Calculated properties

Q: What does DFT (LDA) give for eta-Sn$_4$Au (Ccce, #68)?
A: The density of electronic states g(E) within roughly 0.2 eV on either side of the Fermi level is 0.452 states/eV per atom.

Q: What does hybrid DFT (HSE06) give for KFrI$_2$ (R$\bar{3}$m, #166)?
A: The lattice parameter along the a axis is 5.312 Å, the lattice parameter c is 26.40 Å, the density is 3.984 g/cm3, the mean NN distance is 3.706 Å and the shortest interatomic distance is 3.633 Å.